[HSE06] LaScGa₂ (P4/mmm), under uniaxial strain of +1% in the [001] direction (remark: without LO-TO splitting): highest zone-center phonon = 202 cm-1
[PET-MAD-S 1.6 (machine-learned potential)] NaSrSb (F4̄3m) (remark: without LO-TO splitting): highest zone-center phonon = 145 cm-1
[rVV10] Sr₃Bi₂S₄Te₂ (R3̄m) (remark: without LO-TO splitting): highest zone-center phonon = 260 cm-1
[AM05] YCu₂GeSi (I4mm) (remark: without LO-TO splitting): highest zone-center phonon = 403 cm-1
[MACE-MPA-0 (machine-learned potential)] Ba₃Ti₂S₆ (I4/mmm) (remark: without LO-TO splitting): highest zone-center phonon = 318 cm-1
[PBEsol] Ba₃B₂Sn₃O₁₂ (P6̄2m) (remark: without LO-TO splitting): highest zone-center phonon = 1312 cm-1
[MACE-MPA-0 (machine-learned potential)] MnAgF₆ (R3̄) (remark: without LO-TO splitting): highest zone-center phonon = 499 cm-1
[r2SCAN] tetragonal YC2 (I4/mmm) (remark: without LO-TO splitting): highest zone-center phonon = 1680 cm-1
[r2SCAN] TiCo4Cu3 (I4/mmm) (remark: doubtful; without LO-TO splitting): highest zone-center phonon = 307 cm-1
[PBEsol] Nb₂CrMn (Fm3̄m) (remark: without LO-TO splitting): highest zone-center phonon = 270 cm-1
[HSE06] Ta2WAl (Fm-3m) (remark: without LO-TO splitting): highest zone-center phonon = 309 cm-1
[HSE12s+SOC] CaLiYIn (F4̄3m), lattice parameters set to CaLiScIn values (remark: without LO-TO splitting): highest zone-center phonon = 293 cm-1
[r²SCAN+D3(BJ)] MgP₂O₆ (C2/m) (remark: without LO-TO splitting): highest zone-center phonon = 1279 cm-1
[PET-OMat-S (machine-learned potential)] Ge7Sn9 (P3m1) (remark: without LO-TO splitting): highest zone-center phonon = 235 cm-1
[r2SCAN] Mn5Ge (P-3m1) (remark: without LO-TO splitting): highest zone-center phonon = 266 cm-1
[rVV10] TeAsCl (P6₃mc) (remark: without LO-TO splitting): highest zone-center phonon = 245 cm-1